When Ca4Se5Zn (space group #119) is calculated with PBEsol+U, the orientationally averaged effective hole mass (harmonic average) is 1.556 mₑ.
We ran DFT (PBEsol) on GeSi2 (space group #74) (uniaxial [010] strain of -1%) and found that its lowest Γ-point phonon frequency excluding acoustic modes (imaginary reported as negative) is 96.51 cm^-1, its average lattice thermal conductivity at 300 K is 46.95 W/(m·K) and its Tr(κ_L)/3 at 300 K with zero isotopic mass variance is 51.90 W/(m·K).
We ran DFT-LDA on AsNa2S4Sc (space group #10) and found that its average electron effective mass is 0.28 mₑ.
We ran r2SCAN meta-GGA on Cd5MgS4Se2 (space group #25) (remark: without LO-TO splitting) and found that its maximum zone-center phonon frequency (no LO-TO splitting) is 330 cm^-1.